Simulation summary

MS0 predicts that YIn3 (P63/mmc, #194) (remark: doubtful) has a density of states within about 0.2 eV of the Fermi level of 0.383 states/eV per atom. r2SCAN+D3(BJ)-ATM gives In3AlNAs3 (Cm) a density of states within about 0.2 eV of the Fermi level of 0.063 states/eV per atom. OFR2 predicts that MoGe2C3 (P3m1, #156) (lattice fixed to that of MoSi2C3) has a density of states within about 0.2 eV of the Fermi level of 0.190 states/eV per atom. GAM gives TaZrC2 (Pmmn) (on the lattice of TaNbC2) a density of states within about 0.2 eV of the Fermi level of 0.264 states/eV per atom.